DFT results

Formula	Space group	Functional	Result
Sb4H3Cl9	Pm	r²SCAN+D4	formation energy -0.73 eV/atom
RuVO5	Cmc21	r²SCAN+U	theoretical smallest valence-to-conduction band separation at the same k-point 0.80 eV
NaCu2F6	P41	r²SCAN	largest site-resolved magnetic moment 1.05 Bohr magnetons; μ_0M 0.00 T; lowest energy among non-FM spin configurations, referenced to FM -37 meV per magnetic atom
K3NbSe4	P-421c	GGA-PBE	net magnetic moment μ 0.00 μB per atom